First-principles data

SevenNet-l3i5 (machine-learned potential) run on TaCu3 in Pm-3m finished: V/N = 13.7 Å³/atom
PET-OMat-S (machine-learned potential) run on ordered In₀.₈Ga₀.₂As₀.₂Sb₀.₈ in R3m, #160, under 6 GPa pressure (remark: without LO-TO splitting) finished: top zone-centre optical mode = 228 cm⁻¹
OFR2 run on PdPtNi₂V₂ in Pmm2, #25 finished: V/N = 12.6 Å³/atom
r²SCAN run on FeIr2Mg3 in P4/mmm (remark: not the ground state) finished: V/N = 15.1 Å³/atom